Computed values

PET-OMAD-S (machine-learned potential) run on tetragonal AgAl₃As₂Te₂ (space group P4̄m2), -0.8% (100) biaxial strain finished: volume = 26.0 Å³ per atom